First-principles data

formula  system  theory  remark  result
NiCp(NO) adsorbed on Al/Ni-terminated NiAl(110) precovered with 3.0 (Cp) per nm²  in-plane cell area 1.64 nm²  r²SCAN+rVV10//rev-vdW-DF2  the same calculation in rev-vdW-DF2 missed its lab check on clean surfaces  ΔE_ads (negative for stable adsorption) -1.95 eV
C2H4 adsorbed on bare GaN(10-10)  coverage 1.01 per nm², intact  HSE06-D3//r²SCAN+rVV10  not checked against measurements  binding energy to the surface (negative if bound) -1.91 eV
SiH2Cl2 adsorbate on RuSi(110) in the CsCl structure, terminated by both Ru and Si, carrying 12.3 preadsorbed O per nm²  in-plane cell area 0.97 nm²  RPBE//rev-vdW-DF2  the same calculation in rev-vdW-DF2 missed its lab check on clean surfaces; the surface itself rearranges; it may split as it lands; the layer has a lower arrangement that the search missed; the search may have missed a lower arrangement of the layer; may include a further rebuilding of the surface  ΔE_ads (negative for stable adsorption) 0.22 eV
C2H4 on an otherwise clean Ni(111) surface  coverage 1.20 × 10¹⁴ cm⁻², molecular state  rev-vdW-DF2  the same calculation in r2SCAN+rVV10 missed its lab check  binding energy to the surface (negative if bound) -1.10 eV
(CH3)2NNH2 on acac-precovered Mo(110) (2.3 acac/nm²)  1.75 nm² cell, acac: acetylacetonate  rev-vdW-DF2  this method missed its lab check on clean surfaces; the layer has a lower arrangement that the search missed  ΔE_ads (negative for stable adsorption) -1.20 eV
SiH3Cl adsorbed on Si-terminated MnP-type RhSi(011) (axes b < a < c) precovered with 4.4 CH2CHCH2 per nm²  in-plane cell area 1.58 nm²  optB88-vdW//rev-vdW-DF2  the same calculation in rev-vdW-DF2 missed its lab check on clean surfaces; an adsorbed state may be short-lived  ΔE_ads (negative for stable adsorption) -0.43 eV
Hf(NEtMe)4 adsorbed on bare GaAs(110)  coverage 0.55 × 10¹⁴ cm⁻², molecular state  RPBE-D3//r²SCAN+rVV10  the same calculation in r2SCAN+rVV10 missed its lab check  binding energy to the surface (negative if bound) -1.31 eV
CH3CH2OH adsorbed on the MeCp-precovered Rh(111) surface (1.9 MeCp/nm²)  in-plane cell area 1.57 nm²  r²SCAN+rVV10//rev-vdW-DF2  the same calculation in rev-vdW-DF2 missed its lab check on clean surfaces; the slab's lower magnetic state isn't used  ΔE_ads (negative for stable adsorption) -0.79 eV
adsorbed NH2 on bare amorphous Al2O3  coverage 0.90 × 10¹⁴ cm⁻², molecular state  r²SCAN+rVV10  not checked against measurements; one small patch, and a learned potential made the glass  binding energy to the surface (negative if bound) -1.72 eV
MgCp2 adsorbed on bare hexagonal La2O3(0001)  coverage 0.83 × 10¹⁴ cm⁻², molecular state  rev-vdW-DF2//r²SCAN+rVV10  not checked against measurements; partly dissociated, with a bond stretched by over 18%  binding energy to the surface (negative if bound) -1.07 eV
SiH4 adsorbate on a Si/Ti-terminated (131) slab of C54-type TiSi2 (bulk axes a < b < c)  -  RPBE//rev-vdW-DF2  the same calculation in rev-vdW-DF2 missed its lab check; some starts fell apart, so it may be short-lived  ΔE_ads (negative for stable adsorption) -0.44 eV
CO adsorbed on β-Si3N4(0001) with 6.0 Cl and 6.0 NH per nm²  coverage 0.67 per nm², intact  rev-vdW-DF2//r²SCAN+rVV10  not checked against measurements  binding energy to the surface (negative if bound) -0.09 eV
GaMe3 adsorbed on bare zinc-blende ZnS(110)  coverage 0.82 × 10¹⁴ cm⁻², molecular state  HSE06-D3//r²SCAN+rVV10  the same calculation in r2SCAN+rVV10 missed its lab check  binding energy to the surface (negative if bound) -1.10 eV
HCl adsorbed on Si-terminated PtSi(011) (axes b < a < c) precovered with 10.1 F per nm²  1.58 nm² cell  r²SCAN+rVV10//rev-vdW-DF2  the same calculation in rev-vdW-DF2 missed its lab check on clean surfaces; the surface itself rearranges; the layer rearranges into a lower form than its reference; an adsorbed state may be short-lived; the layer has a lower arrangement that the search missed; may include a further rebuilding of the surface  ΔE_ads (negative for stable adsorption) -0.16 eV; adsorption energy difference from the bare surface (positive if weaker) 0.11 eV
SiH3CH3 adsorbed on Si-terminated TaSi2(10-12) precovered with 11.8 Si per nm²  1.53 nm² cell  optB88-vdW//rev-vdW-DF2  the same calculation in rev-vdW-DF2 missed its lab check on clean surfaces  ΔE_ads (negative for stable adsorption) -0.48 eV
SiH3(NEt2) adsorbed on Si(111), with one H on each top Si atom  coverage 0.87 × 10¹⁴ cm⁻², molecular state  r²SCAN+rVV10  not checked against measurements  binding energy to the surface (negative if bound) -0.36 eV
Co(iPr-dad)2 adsorbed on Si-terminated CoSi2(111) precovered with 5.4 Cl per nm²  1.49 nm² cell, iPr-dad: 1,4-diisopropyl-1,4-diazabutadiene  r²SCAN+rVV10//rev-vdW-DF2  the same calculation in rev-vdW-DF2 missed its lab check on clean surfaces  ΔE_ads (negative for stable adsorption) -1.47 eV; adsorption energy difference from the bare surface (positive if weaker) -0.03 eV
WCl5 on an aminated monoclinic HfO2(001) slab with 3.8 bridging NH2 and 3.8 bridging OH per nm²  coverage 0.95 × 10¹⁴ cm⁻², molecular state  HSE06-D3//r²SCAN+rVV10  not checked against measurements; partly dissociated, with a bond stretched by over 18%; the surface is metastable, as it has a lower form  binding energy to the surface (negative if bound) -2.34 eV
SiI3N(C(CH3)(NCH(CH3)2))(CH(CH3)2) adsorbed on Ni/Si-terminated NiSi(010) (axes b < a < c)  -  rev-vdW-DF2  this method missed its lab check; the surface itself rearranges; a lower, chelated state may have been missed  ΔE_ads (negative for stable adsorption) -0.93 eV; E_form relative to CH4, NH3, SiH4, HI and H2 gases 3.15 eV
IrF6_ad on the IrAl(110) facet terminated by both Al and Ir and already bearing F adatoms at an areal density of 9.8 nm⁻²  in-plane cell area 1.02 nm²  optB88-vdW//rev-vdW-DF2  the same calculation in rev-vdW-DF2 missed its lab check on clean surfaces; the surface itself rearranges; an adsorbed state may be short-lived; it may split as it lands; the layer has a lower arrangement that the search missed; the search may have missed a lower arrangement of the layer; may include a further rebuilding of the surface  ΔE_ads (negative for stable adsorption) -5.40 eV
C2H4/Ge(100)-(2×1)-H (one H bonded to each dimer atom)  coverage 0.78 × 10¹⁴ cm⁻², molecular state  rev-vdW-DF2//r²SCAN+rVV10  not checked against measurements; at best metastable, as a reacted form is lower in r2SCAN+rVV10  binding energy to the surface (negative if bound) -0.15 eV
CoCp(CO)2 adsorbed on fluorinated rutile TiO2(110), with 5.2 terminal F and 5.2 bridging F per nm²  coverage 0.87 × 10¹⁴ cm⁻², molecular state  rev-vdW-DF2//r²SCAN+rVV10  not checked against measurements; the gap nearly closes, so it's sensitive to the cell and method; depends on the slab's thickness; the surface is metastable, as it has a lower form  binding energy to the surface (negative if bound) -0.76 eV
SiH3Cl* on Si-terminated tetragonal MoSi2(112) with F* preadsorbed at 16.9 nm⁻²  in-plane cell area 1.24 nm²  RPBE//rev-vdW-DF2  the same calculation in rev-vdW-DF2 missed its lab check on clean surfaces; the surface itself rearranges; the layer has a lower arrangement that the search missed; may include a further rebuilding of the surface  ΔE_ads (negative for stable adsorption) 0.15 eV; adsorption energy difference from the bare surface (positive if weaker) 0.01 eV
IrF6 adsorbed on Ir(111) already carrying 7.8 O adatoms per square nanometre  in-plane cell area 1.03 nm²  rev-vdW-DF2  this method missed its lab check on clean surfaces  ΔE_ads (negative for stable adsorption) -1.55 eV; adsorption energy difference from the bare surface (positive if weaker) 0.79 eV
adsorbed NiCl2 on Si-terminated NiSi2(111) carrying 15.6 pre-adsorbed Ni per nm²  in-plane cell area 1.15 nm²  optB88-vdW//rev-vdW-DF2  the same calculation in rev-vdW-DF2 missed its lab check on clean surfaces  ΔE_ads (negative for stable adsorption) -3.52 eV
c-CH2CH2CH2CH2CH2CH2CH2CH2/Pt(111)  -  rev-vdW-DF2  this method missed its lab check  ΔE_ads (negative for stable adsorption) -0.84 eV; ΔE_form (ref. CH4(g) and H2(g)) 4.62 eV
Ru(C6H6)(chd) adsorbed on Al/Ru-terminated RuAl(110)  chd: 1,3-cyclohexadiene  r²SCAN+rVV10//rev-vdW-DF2  the same calculation in rev-vdW-DF2 missed its lab check; the slab's lower magnetic state isn't used  ΔE_ads (negative for stable adsorption) -1.27 eV; E_f [reference phases: Ru(s), CH4(g), H2(g)] 14.15 eV
CH3 on C2H5-precovered Ru(0001) (5.9 C2H5/nm²)  in-plane cell area 1.02 nm²  rev-vdW-DF2  this method missed its lab check on clean surfaces  ΔE_ads (negative for stable adsorption) -1.69 eV; adsorption energy difference from the bare surface (positive if weaker) 0.79 eV
adsorbed SiF4 on fluorinated bixbyite-phase In2O3(111) with a bridging F density of 3.4 nm⁻²  coverage 0.56 × 10¹⁴ cm⁻², molecular state  RPBE-D3//r²SCAN+rVV10  not checked against measurements; a bond of the surface opens  binding energy to the surface (negative if bound) -0.13 eV
Cu(dmap)2 adsorbed on Al-terminated θ-CuAl2(001) precovered with 5.5 C2H5 per nm²  1.83 nm² cell, dmap: 1-dimethylamino-2-propoxide  rev-vdW-DF2  this method missed its lab check on clean surfaces; the surface itself rearranges; the layer rearranges into a higher form than its reference, and a lower one may exist; an adsorbed state may be short-lived; it may split as it lands  ΔE_ads (negative for stable adsorption) -0.97 eV
acetic acid adsorbed on hydroxylated MgO(111), with 13.1 bridging OH per nm²  coverage 1.09 × 10¹⁴ cm⁻², molecular state  RPBE-D3//r²SCAN+rVV10  not checked against measurements  binding energy to the surface (negative if bound) -0.90 eV
SiBrI3 adsorbed on the (110) facet of Mo5Si3 with Si as the terminating layer  -  r²SCAN+rVV10//rev-vdW-DF2  the same calculation in rev-vdW-DF2 missed its lab check  ΔE_ads (negative for stable adsorption) -2.53 eV; formation energy with HBr(g), SiH4(g), HI(g) and H2(g) as reference species -5.37 eV